First-principles data

formula & case & method & remark & interplanar spacing across the van der Waals gap between layers 1 and 2 from the bottom [Å] & interplanar spacing across the van der Waals gap between layers 2 and 3 from the bottom [Å] \\
\hline
3-layer stack of α-In2Se3-type Ga2Se3 (fourfold side down) in AbBcA BcCaB CaAbC stacking & site order: bottom to top, uppercase = anion & rev-vdW-DF2 & not checked against measurements; rough, as the gap is nearly or fully closed; sensitive to the choice of valence shells & 3.097 & 3.098 \\